[r2SCAN+rVV10] RuCp2 adsorbed on bare TiN(100), intact molecule, surface coverage 0.86 nm^-2 (remark: this method missed its lab check): adsorption energy, defined as E(adsorbate/surface) − E(surface) − E(free adsorbate) = -0.74 eV